[LC-ωPBE-D3(BJ)/SMD//B3LYP-D4] aqueous cleavage of the Ga-O bond of Ga(OH)2(H2O)-OIn(OH)2(H2O) (a cluster model of an oxide of In, Ga, Zn or Sn, such as IGZO or ITO) by oxalic acid, pathway with the entering group first bound to the metal, at 1 M etchant with 3 more explicit waters (remark: this method missed its lab check; the change with temperature is unreliable; the metal has fewer neighbors than in many solids, so may react far more easily than its film; the metal may hold too few waters; ωB97M-V's barriers on metals are below measured ones; forms with a further bridge, which can be much lower, were left out): base-10 logarithm of the per-bond Eyring rate in s⁻¹ at 80 °C and an etchant concentration of 1 mol L⁻¹ = 5.4
[PBE0-D3(BJ)/SMD//B3LYP-D4] the aqueous cleavage of the B-O bond of [B(OH)F2-OSiH3]⁻ (a cluster model of borosilicate glass) by HF with H3O⁺, 3 further explicit waters, etchant at 1 mol/L, its parts already together, dissociative path (remark: this method missed its lab check; the change with temperature is unreliable): log10 of the reaction rate per bond in 1/s from the Eyring equation at 80 °C with the preassociated etchant complex at 1 M = 4.8
[LC-ωPBE-D3(BJ)/SMD//B3LYP-D4] wet-etch step in which water cleaves the Hf-O bond of HfF3-OSi(OH)3 (cluster model of Hf silicate), hydrolysis pathway, in pure water, 3 extra water molecules treated explicitly (remark: this method missed its lab check; the change with temperature is unreliable; the metal has fewer neighbors than in many solids, so may react far more easily than its film; the metal may hold too few waters; ωB97M-V's barriers on metals are below measured ones; forms with a further bridge, which can be much lower, were left out): common logarithm of the transition-state theory (TST) rate per bond per second in pure water at 80 °C = 3.6, common logarithm of the transition-state theory (TST) rate per bond per second in pure water at 160 °C = 5.2
[DLPNO-CCSD(T)/CBS//B3LYP-D4 plus ωB97M-V/SMD solvation] aqueous-phase Si–P bond scission in the cluster model Si(OH)3–PH2 of P-doped Si, etchant OH⁻, plus 3 explicit H2O, etchant conc. 1 M, proceeding associatively (remark: this method missed its lab check; the change with temperature is unreliable): base-10 logarithm of the per-bond Eyring rate in s⁻¹ at 80 °C and an etchant concentration of 1 mol L⁻¹ = 4.2